r2SCAN+rVV10 gives AlMe2(OiPr) adsorbed on Mo(110), with half a layer of O in threefold hollows (2×1) (coverage 0.89 per nm², intact) (remark: at best metastable, as a reacted form is lower in r2SCAN+rVV10) a total Bader charge summed over the adsorbate atoms, net of nuclear charge of 0.18 e and a change in work function on adsorption (ΔΦ) of -0.59 eV.